Computed values

crystal & space group & case & functional & remark & result & measured \\
\hline
BiCuO2 & P-1, triclinic & - & DD-r2SCANH & - & calculated widest band gap in the vicinity of the Fermi level 2.343 eV; calculated ε(lowest unoccupied) − ε(highest occupied) 2.343 eV & - \\
BaO3Ti & Amm2, orthorhombic & Na atom occupying a Ti lattice site (NaTi), on 1 of 8 sublattice sites & HSE06 & doubtful: the run may have ended in a false, metastable or unconverged electronic or spin state & calculated widest band gap in the vicinity of the Fermi level 1.947 eV; calculated ε(lowest unoccupied) − ε(highest occupied) 0.000 eV; highest spin moment of any atom 0.694 μ_B & undoped BaO3Ti (tetragonal, P4mm): band gap 3.2 eV \\
Pb2Se5 & P1 & - & HSE06 & - & calculated widest band gap in the vicinity of the Fermi level 0.815 eV; calculated ε(lowest unoccupied) − ε(highest occupied) 0.815 eV & - \\
ordered NaBr0.25I0.75 & Pm-3m, cubic & Te atom occupying an I lattice site (TeI), on 1 of 12 sublattice sites & BLYP & - & calculated widest band gap in the vicinity of the Fermi level 2.967 eV; calculated ε(lowest unoccupied) − ε(highest occupied) 0.078 eV & - \\